Calculated properties

When a free-standing 1.2 nm diameter [110] nanowire of PtAl (P213) (54 atoms per repeat, as Al27Pt27, 300 K, current along the wire) is calculated with PBEsol on rescaled r2SCAN geometries (remark: not checked against measurements), the ballistic Landauer conductance at μ − EF = -0.2 eV is 2.67 G₀, the ballistic Landauer conductance at μ − EF = -0.1 eV is 3.00 G₀, the ballistic Landauer conductance at μ − EF = +0.1 eV is 3.28 G₀ and the ballistic Landauer conductance at μ − EF = +0.2 eV is 3.36 G₀.